Ga7AlAs8 (F-43m), La on Al's site, an ordered alloy / r2SCAN with HSE06 band edges / only stable charge 0.00 e
rock-salt PbSe (Fm3̄m, no. 225), Pdᵢ defect / HSE06 (remark: a lower state may be missing; a further charge may be stable; this method missed its lab check) / only stable charge 0.00 e